First-principles data

At the rev-vdW-DF2 level, the reaction iPr-amd* → CH3CH(CH3)NCCH3* + CH3CH(CH3)N* on Al-terminated Ni2Al3(10-11) (iPr-amd: N,N'-diisopropylacetamidinate) shows a C-N separation at the saddle point for the dissociating bond of 2.02 angstrom, a magnitude of the TS imaginary frequency with the slab atoms held fixed of 230 cm⁻¹, a net Bader charge of the adsorbate at the transition state of -2.44 e and an E_ZPE(TS) − E_ZPE(IS) of -0.12 eV.